[SG4] RbBr2Cl (space group P-1), I substituting for Br (4-fold site), 1 in 12: substitution energy = -0.14 eV
[MACE-MPA-0 (machine-learned potential)] 6R-tantalum diselenide, Y_{Ta} center (site 1 of 2), substitution level 1/8 (remark: doubtful: it includes the strain energy of another functional's geometry): substitution energy = -1.25 eV
[r2SCAN+SOC] A15 PtV3, Zr_{V} center, substitution level 1/24: substitution energy = 0.46 eV
[PET-OMat-S (machine-learned potential)] ZrMoSeTe3 (space group P3m1), P substituting for Te (site 3 of 3), 1 in 12 (remark: doubtful: it includes the strain energy of another functional's geometry): substitution energy = 0.90 eV
[r²SCAN] trigonal PtSn3S3Se5 (space group P3m1), Zr_{Pt} center, substitution level 1/4 (remark: doubtful: it includes the strain energy of another functional's geometry): substitution energy = -2.99 eV
[HSE] kesterite copper zinc germanium sulfide, Si_{Zn} center, substitution level 1/5: substitution energy = 3.65 eV
[r2SCAN+rVV10] hexagonal ZnMn3C2 (space group P6_3/mmc), Cr_{Mn} center (3-fold site), substitution level 1/24 (remark: doubtful: it includes the strain energy of another functional's geometry): substitution energy = 0.10 eV
[OFR2] CrB-type niobium monoboride, Pt_{Nb} center, substitution level 1/14 (remark: doubtful: it includes the strain energy of another functional's geometry): substitution energy = 2.37 eV
[r2SCAN+SOC] tetragonal RhIrBaB2 (space group I-4m2), P_{B} center, substitution level 1/10 (remark: doubtful: it includes the strain energy of another functional's geometry): substitution energy = -1.17 eV
[r2SCAN+rVV10] Ta2RuCo5 (space group Cmmm), Pd substituting for Ru, 1 in 4: substitution energy = -0.14 eV
[PET-MAD-S 1.6 (machine-learned potential)] rhombohedral InZr2C (space group R-3m), Ag_{In} center, substitution level 1/7: substitution energy = 1.04 eV
[PET-MAD-S 1.6 (machine-learned potential)] InGa4As2Sb3 (space group F222), Zn substituting for Ga (site 2 of 2), 1 in 12: substitution energy = 0.27 eV
[r²SCAN] chalcopyrite zinc tin antimonide, Li_{Zn} center, substitution level 1/8: substitution energy = -0.07 eV
[BEEF-vdW] tetragonal In3O4 (space group I4_1/amd), Sn_{In} center (4-fold site), substitution level 1/12 (remark: doubtful: it includes the strain energy of another functional's geometry): substitution energy = 0.03 eV
[MS1] Ta2TiSiC4 (space group P3m1), Sc substituting for Ta (site 1 of 2), 1 in 8 (remark: doubtful: it includes the strain energy of another functional's geometry): substitution energy = -1.00 eV
[HSE] triclinic Sr2B2S5 (space group P1), Sb_{S} center (site 5 of 5), substitution level 1/20: substitution energy = 3.50 eV
[GGA-PBEsol] pyrite-type PtP2 (space group Pa-3), As substituting for P, 1 in 32: substitution energy = 0.51 eV
[MACE-MPA-0 (machine-learned potential)] rhombohedral RuBi2CaO6 (space group R3), Cd_{Bi} center (site 1 of 2), substitution level 1/6: substitution energy = 0.17 eV
[HSE] BeZn7Te8 (space group Amm2), Ga substituting for Zn (site 2 of 4), 1 in 14: substitution energy = 1.33 eV
[SevenNet-l3i5 (machine-learned potential)] cubic ordered Mg0.25Zn0.75Se (space group P-43m), Sb_{Se} center, substitution level 1/16: substitution energy = 2.12 eV
[r²SCAN] trigonal WH (tungsten monohydride) (space group P-3m1), Mo_{W} center, substitution level 1/18: substitution energy = -0.38 eV
[r²SCAN] monoclinic Ti6Ba2O13 (space group C2/m), Lu_{Ti} center (site 3 of 3), substitution level 1/12: substitution energy = -0.96 eV
[GGA-PBEsol] orthorhombic Sn3Pd4La2Ge (space group C222), Zn_{Sn} center (4-fold site), substitution level 1/9: substitution energy = 0.34 eV
[GGA-PBEsol] Mg5RhCu4 (space group P4/mmm), Al substituting for Mg (site 2 of 3), 1 in 20 (remark: doubtful): substitution energy = -0.44 eV
[MACE-MPA-0 (machine-learned potential)] Ga4Al3As7 (space group P1), Ge substituting for Ga (site 2 of 2), 1 in 8: substitution energy = 0.93 eV
[mBEEF] tetragonal PtSr2NSb (space group P4/mmm), Ca_{Sr} center, substitution level 1/12 (remark: doubtful: it includes the strain energy of another functional's geometry): substitution energy = 0.14 eV
[optPBE-vdW] cubic Al12Mn (space group Im-3), Pb_{Al} center, substitution level 1/24 (remark: doubtful: it includes the strain energy of another functional's geometry): substitution energy = 1.60 eV
[HSE] monoclinic Au4Ta (space group C2/m), Cr_{Ta} center, substitution level 1/6 (remark: doubtful: it includes the strain energy of another functional's geometry): substitution energy = -1.43 eV
[r²SCAN] CsTe (space group Pbam), P substituting for Te, 1 in 16: substitution energy = 1.91 eV
[AM05] trigonal AgAuF6 (space group P312), Pd_{Ag} center, substitution level 1/6 (remark: doubtful: it includes the strain energy of another functional's geometry): substitution energy = 0.04 eV
[vdW-DF2] orthorhombic Sn2PbBaO6 (space group Pmm2), K_{Ba} center, substitution level 1/4 (remark: doubtful: it includes the strain energy of another functional's geometry): substitution energy = 4.20 eV
[optB88-vdW] double perovskite strontium aluminum niobate, Se_{Al} center, substitution level 1/4 (remark: doubtful: it includes the strain energy of another functional's geometry): substitution energy = 10.13 eV